[r²SCAN] GeO2 glass, Nb substitutional on Ge (Nb_Ge), mean over sites, Fermi level at the valence band's top, against bcc Nb and Ge (remark: the same calculation in HSE06 failed its lab check; a learned potential made the glass): formation energy of the +1 charge state = -5.50 eV, formation energy of the 0 charge state = -1.90 eV, formation energy of the -1 charge state = 1.62 eV
[r²SCAN+rVV10] Si31.9Al7.5O31.5N29.1 glass (remark: a learned potential made the glass; this method failed its lab check; its conductivities tend to be low): harmonic Allen-Feldman heat conductivity at room temperature = 1.20 W/mK, thermal diffusivity coefficient at room temperature = 0.585 mm²/s